Simulation summary

the Mn-Pt-Zn compound MnPtZn2 (Fm-3m, No. 225) was studied in DFT-PBE, where its density ρ equals 11.06 g cm⁻³, its ΔE vs. competing phases equals 51 meV per atom, its E_coh equals 3.21 eV atom⁻¹ and its DOS at EF equals 0.34 per eV per atom.
Within DFT-r2SCAN, ScB12 (Fm-3m) is found to have a formation energy per atom of -0.23 eV atom⁻¹.